compound, space group, functional, result
SrLa2Ta2O3N4, Cmc21, HSE06 with spin-orbit coupling, HSE06-calculated overall uniaxial share of spin polarisation at the conduction band edge 100 %; valley splitting at the valence band maximum (HSE06) 0.000 meV; difference between the minimum direct gap and the fundamental gap (HSE06+SOC) 0.05 eV
K2HgSnTe4, I-42m, HSE06 with spin-orbit coupling, HSE06-calculated overall uniaxial share of spin polarisation at the conduction band edge 50 %; difference between the minimum direct gap and the fundamental gap (HSE06+SOC) 0.37 eV; valley splitting at the valence band maximum (HSE06) 0.000 meV
Hg3O2, "Cc, #9", HSE06 with spin-orbit coupling, HSE06-calculated overall uniaxial share of spin polarisation at the conduction band edge 78 %; valley splitting at the valence band maximum (HSE06) 22 meV; difference between the minimum direct gap and the fundamental gap (HSE06+SOC) 0.48 eV